Calculated properties

Crystal  System  Method  Remark  Result
amorphous ternary oxide containing indium and gallium in a mole ratio of 1 to 5  Ga atom (neighbours O at 1.87, 1.88, 1.89 and 2.05 Å; H at 1.74 Å; nearest metal In at 3.02 Å; 1.74 Å from the defect) at an O vacancy holding two H (charge 0; as two H on metals; the missing O was bonded to 1 In and 2 Ga; nearest metals Ga at 2.0 Å, In at 2.0 Å, Ga at 2.4 Å, Ga at 3.0 Å and Ga at 3.2 Å)  r²SCAN  such values missed their lab check; a learned potential made the glass  quadrupole coupling C_Q of ⁷¹Ga 17.4 MHz; field-gradient asymmetry η 0.43
amorphous Ga2O3  Ga atom (bonded to 4 O; 3.18 Å from the defect) at interstitial H (charge -1; as a hydroxyl; nearest metals Ga at 2.4 Å, Ga at 2.5 Å, Ga at 2.7 Å, Ga at 2.9 Å and Ga at 3.2 Å)  HSE06 on r²SCAN geometries  such values missed their lab check; a learned potential made the glass; metals trap two of the electrons; includes a lasting rearrangement of the glass; the sign means little, as η is near 1  quadrupole coupling C_Q of ⁷¹Ga 8.5 MHz
a-In–Ga–Zn–O with cation ratio In:Ga:Zn = 1:2:1  Ga atom (bonded to 4 O; 2.40 Å from the defect) at an O vacancy holding two H (charge +2; as one H on metal and a hydroxyl; the missing O was bonded to 1 In, 1 Ga and 1 Zn; nearest metals Zn at 1.9 Å, Ga at 2.1 Å, In at 2.9 Å, Ga at 3.3 Å and Ga at 3.3 Å)  LAK on r²SCAN geometries  such values missed their lab check; a learned potential made the glass  quadrupole coupling C_Q of ⁷¹Ga 29.1 MHz
amorphous ternary oxide containing gallium and zinc in a mole ratio of 2 to 1  Ga atom (bonded to 4 O; 2.91 Å from the defect) at an O vacancy with one H 3.0 Å away (charge -1; as H on metal; the missing O was bonded to 2 Ga and 2 Zn; the metals nearest to the vacant site are Ga at 1.1 Å, Ga at 1.7 Å, Zn at 2.5 Å, Ga at 3.2 Å and Zn at 3.4 Å)  r²SCAN  such values missed their lab check; a learned potential made the glass; metals trap two of the electrons; includes a lasting rearrangement of the glass  quadrupole coupling C_Q of ⁷¹Ga -10.4 MHz; field-gradient asymmetry η 0.87
amorphous ternary oxide containing indium and gallium in a mole ratio of 1 to 2  Ga atom (bonded to 4 O at 1.78 to 1.91 Å), defect-free, melt-quenched sample 8  LAK on r²SCAN geometries  such values missed their lab check; a learned potential made the glass  quadrupole coupling C_Q of ⁷¹Ga 17.9 MHz
amorphous Ga-Zn oxide (Ga:Zn = 5:1)  Ga atom (with a share of the trapped electrons; neighbours O at 1.89, 1.90, 1.95 and 2.10 Å; nearest metal Ga at 2.38 Å; 1.45 Å from the defect) at an O vacancy with one H 3.9 Å away (charge -1; as H on metal; the missing O was bonded to 2 Ga and 2 Zn; the metals nearest to the vacant site are Ga at 1.4 Å, Ga at 1.7 Å, Ga at 2.1 Å, Ga at 3.0 Å and Ga at 3.6 Å)  LAK on r²SCAN geometries  such values missed their lab check; a learned potential made the glass; metals trap two of the electrons; the sign means little, as η is near 1  quadrupole coupling C_Q of ⁷¹Ga -13.8 MHz; field-gradient asymmetry η 0.84
a-In–Ga–Zn–O with cation ratio In:Ga:Zn = 1:4:1  Ga atom (bonded to 4 O at 1.80 to 1.88 Å), defect-free, melt-quenched sample 5  LAK on r²SCAN geometries  such values missed their lab check; a learned potential made the glass  quadrupole coupling C_Q of ⁷¹Ga -16.9 MHz
amorphous In-Ga-Zn oxide (In:Ga:Zn = 3:2:1)  Ga atom (bonded to 5 O; 3.89 Å from the defect) at an O vacancy holding one H (charge -1; as H on metal; the missing O was bonded to 1 In, 1 Ga and 1 Zn; nearest metals In at 1.9 Å, Ga at 2.0 Å, Zn at 2.4 Å, In at 2.5 Å and Ga at 3.0 Å)  LAK on r²SCAN geometries  such values missed their lab check; a learned potential made the glass; it may ionize in a larger cell; metals trap two of the electrons, and in HSE06 such forms are almost never as stable as charge +1; includes a lasting rearrangement of the glass  quadrupole coupling C_Q of ⁷¹Ga -22.4 MHz
amorphous ternary oxide containing indium and gallium in a mole ratio of 1 to 1  Ga atom (bonded to 5 O at 1.84 to 2.05 Å), defect-free, melt-quenched sample 6  r²SCAN with semicore states  such values missed their lab check; a learned potential made the glass  quadrupole coupling C_Q of ⁷¹Ga 11.8 MHz
a-In–Ga–Zn–O with cation ratio In:Ga:Zn = 1:3:2  Ga atom (bonded to 5 O; 3.41 Å from the defect) at an O vacancy holding one H (charge +1; as H on metal; the missing O was bonded to 1 Ga and 3 Zn; nearest metals Zn at 1.9 Å, Zn at 1.9 Å, Ga at 2.4 Å, Zn at 3.0 Å and Ga at 3.4 Å)  r²SCAN  such values missed their lab check; a learned potential made the glass  quadrupole coupling C_Q of ⁷¹Ga -8.6 MHz; field-gradient asymmetry η 0.84
amorphous InGaZnO$_{4}$  Ga atom (bonded to 4 O; to 5 O without the defect; 2.60 Å from the defect) at an O vacancy with one H 2.3 Å away (charge -1; as H on metal; the missing O was bonded to 1 In and 2 Ga; the metals nearest to the vacant site are Ga at 1.5 Å, Zn at 1.6 Å, Zn at 2.3 Å, Ga at 2.5 Å and Ga at 3.0 Å)  r²SCAN  such values missed their lab check; a learned potential made the glass; metals trap two of the electrons, and in HSE06 such forms are almost never as stable as charge +1  quadrupole coupling C_Q of ⁷¹Ga 29.0 MHz; field-gradient asymmetry η 0.36
a-In–Ga–Zn–O with cation ratio In:Ga:Zn = 1:3:6  Ga atom (bonded to 5 O; 3.74 Å from the defect) at an O vacancy holding two H (charge +2; as one H on metal and a hydroxyl; the missing O was bonded to 2 Ga and 1 Zn; nearest metals Ga at 1.8 Å, Ga at 1.9 Å, Zn at 2.6 Å, Zn at 3.2 Å and Ga at 3.4 Å)  LAK on r²SCAN geometries  such values missed their lab check; a learned potential made the glass  quadrupole coupling C_Q of ⁷¹Ga -18.1 MHz
a-In–Ga–Zn–O with cation ratio In:Ga:Zn = 2:3:1  Ga atom (bonded to 5 O at 1.82 to 2.08 Å), defect-free, melt-quenched sample 5  LAK on r²SCAN geometries  such values missed their lab check; a learned potential made the glass  quadrupole coupling C_Q of ⁷¹Ga 18.6 MHz